DFT results

crystal & system & method & remark & result \\
\hline
amorphous In-Ga-Zn oxide (In:Ga:Zn = 2:1:3) & Zn atom (bonded to 4 O and 1 H; to 4 O without the defect; 1.69 Å from the defect) at interstitial H (charge -1; as H on metal; nearest metals Zn at 1.7 Å, Zn at 1.7 Å, Zn at 2.6 Å, Zn at 2.7 Å and Zn at 3.0 Å) & LAK on r2SCAN geometries & such values missed their lab check; a learned potential made the glass; usually not the lowest form at this charge; includes a lasting rearrangement of the glass & nuclear quadrupole coupling constant C_Q of ⁶⁷Zn -17.7 MHz \\
a-InGaZnO (In:Ga:Zn = 1:3:6) & Zn atom (neighbours O at 1.90, 1.91, 1.92 and 2.33 Å; nearest metal Zn at 2.76 Å; 2.14 Å from the defect) at an O vacancy (charge +2; the missing O was bonded to 1 Ga and 3 Zn; nearest metals Zn at 2.0 Å, Zn at 2.1 Å, Zn at 2.1 Å, Ga at 2.5 Å and Zn at 3.2 Å) & HSE06 on r2SCAN geometries & such values missed their lab check; a learned potential made the glass & nuclear quadrupole coupling constant C_Q of ⁶⁷Zn 37.5 MHz; electric field gradient asymmetry parameter 0.24 \\
non-crystalline In-Zn oxide of metal composition In:Zn = 1:2 & Zn atom (bonded to 4 O at 1.83 to 2.07 Å), pristine, quenched model 6 & r²SCAN & such values missed their lab check; a learned potential made the glass & nuclear quadrupole coupling constant C_Q of ⁶⁷Zn -28.3 MHz; electric field gradient asymmetry parameter 0.63 \\
non-crystalline Ga-Zn oxide of metal composition Ga:Zn = 1:5 & Zn atom (bonded to 4 O at 1.93 to 2.09 Å), pristine, quenched model 4 & HSE06 on r2SCAN geometries & such values missed their lab check; a learned potential made the glass & nuclear quadrupole coupling constant C_Q of ⁶⁷Zn 27.5 MHz \\
non-crystalline Ga-Zn oxide of metal composition Ga:Zn = 1:2 & Zn atom (bonded to 4 O at 1.91 to 2.06 Å), pristine, quenched model 6 & r²SCAN & such values missed their lab check; a learned potential made the glass & nuclear quadrupole coupling constant C_Q of ⁶⁷Zn 22.1 MHz; electric field gradient asymmetry parameter 0.48 \\
non-crystalline In-Zn oxide of metal composition In:Zn = 1:3 & Zn atom (bonded to 4 O; 3.86 Å from the defect) at an O vacancy (charge 0; the missing O was bonded to 2 In and 1 Zn; nearest metals Zn at 1.2 Å, In at 1.9 Å, In at 2.1 Å, Zn at 3.2 Å and Zn at 3.4 Å) & LAK on r2SCAN geometries & such values missed their lab check; a learned potential made the glass & nuclear quadrupole coupling constant C_Q of ⁶⁷Zn -22.0 MHz \\
non-crystalline In-Zn oxide of metal composition In:Zn = 2:1 & Zn atom (bonded to 4 O; 3.29 Å from the defect) at an O vacancy holding one H (charge -1; as H on metal; the missing O was bonded to 3 In; nearest metals In at 1.8 Å, In at 2.1 Å, In at 2.7 Å, In at 3.5 Å and In at 3.6 Å) & LAK on r2SCAN geometries & such values missed their lab check; a learned potential made the glass; it may ionize in a larger cell; metals trap two of the electrons, and in HSE06 such forms are almost never as stable as charge +1 & nuclear quadrupole coupling constant C_Q of ⁶⁷Zn 21.9 MHz \\